Q: What does r2SCAN+rVV10 give for the etch step (*O)2SiF2 + CF4(g) → (*O)SiF3 + *OCF3 (CF4 breaking the Si-O back bond; once the site has reacted with 1 HF) on α-cristobalite SiO2(101) slab terminated by 4.9 single Si–OH groups per nm² of surface (cell area 1.63 nm²) (remark: charges from the smooth valence density)?
A: The Bader charge of the reacting Si atom at the transition state is 3.30 e, the Bader charge of the reacting O atom at the transition state is -1.55 e, the Bader charge of the reacting C atom at the transition state is 2.60 e and the Bader charge of the reacting F atom at the transition state is -0.81 e.

Task: estimate the LAK on r2SCAN geometries result for an O atom (bonded to 1 In, 1 Ga and 2 Zn; 3.41 Å from the defect) at interstitial H (charge -1; as H on metal; nearest metals Zn at 1.7 Å, In at 1.8 Å, Ga at 2.5 Å, Zn at 3.3 Å and Zn at 3.3 Å) in amorphous InGaZnO4 cooled from the melt at 270 K/ps (remark: such values missed their lab check; a learned potential made the glass; usually not the lowest form at this charge).
Answer: quadrupole coupling C_Q of ¹⁷O -3.65 MHz